* Si2N2O [Cmc21], vacancy of O next to a vacancy of Si, charge -1, spin 1/2, about C1 symmetry, nucleus: N with 2 Si at 1.69 Å, with the most spin: HSE06 hybrid DFT isotropic ¹⁴N hyperfine coupling a 50.0 MHz, axial ¹⁴N hyperfine coupling b (A∥ = a + 2b) 36.4 MHz, quadrupole coupling eQVzz/h of ¹⁴N 5.08 MHz, field-gradient asymmetry η 0.63, net spin on the atom (in its Voronoi cell) 0.780 electrons, net s spin on the atom (in its PAW sphere) 0.027 electrons
* wurtzite AlN [P63mc, No. 186], Va_N–Va_Al pair, charge +1, spin 1/2, about C1 symmetry, nucleus: N with 3 Al at 1.86 to 1.88 Å, with the most spin: r2SCAN on HSE06 geometries (remark: in a test radical the isotropic part was over 25% off the all-electron value) isotropic ¹⁴N hyperfine coupling a 50.6 MHz, axial ¹⁴N hyperfine coupling b (A∥ = a + 2b) 34.9 MHz
* β-Si3N4, Ge_Si center, charge -1, spin 1/2, about Cs symmetry, nucleus: N with 2 Si at 1.65 to 1.69 Å and 1 Ge at 1.92 Å, 1.92 Å from the atom with the most spin, mean of 2 alike: r2SCAN on HSE06 geometries (remark: this charge is never the stable one; in a test radical the isotropic part was over 25% off the all-electron value) isotropic ¹⁴N hyperfine coupling a 96.4 MHz, axial ¹⁴N hyperfine coupling b (A∥ = a + 2b) 7.30 MHz
* wurtzite GaN [P63mc, No. 186], Va_N–As_N pair, charge 0, spin 1/2, about Cs symmetry, nucleus: N with 4 Ga at 1.92 to 1.97 Å, 4.7 Å from the atom with the most spin: HSE06 hybrid DFT isotropic ¹⁴N hyperfine coupling a 29.9 MHz, axial ¹⁴N hyperfine coupling b (A∥ = a + 2b) 3.80 MHz, quadrupole coupling eQVzz/h of ¹⁴N -0.15 MHz, field-gradient asymmetry η 0.64, net spin on the atom (in its Voronoi cell) 0.080 electrons, net s spin on the atom (in its PAW sphere) 0.010 electrons
* alpha-quartz SiO2 [P3221, No. 154], N_O–Mg_Si pair, charge +1, spin 1, about C1 symmetry, nucleus: N with 1 O at 1.25 Å and 1 Si at 1.93 Å, part of the defect and with the most spin: HSE06 hybrid DFT isotropic ¹⁴N hyperfine coupling a 48.7 MHz, axial ¹⁴N hyperfine coupling b (A∥ = a + 2b) -19.5 MHz, quadrupole coupling eQVzz/h of ¹⁴N 2.84 MHz, field-gradient asymmetry η 0.55, net spin on the atom (in its Voronoi cell) 1.375 electrons, net s spin on the atom (in its PAW sphere) 0.051 electrons
* h-BN, H_i–H_i pair, at the measured lattice, charge +1, spin 1/2, about Cs symmetry, nucleus: N with 3 B at 1.46 Å, 1.86 Å from the atom with the most spin: r2SCAN on HSE06 geometries (remark: this charge is never the stable one; in a test radical the isotropic part was over 25% off the all-electron value) isotropic ¹⁴N hyperfine coupling a 22.0 MHz, axial ¹⁴N hyperfine coupling b (A∥ = a + 2b) 8.74 MHz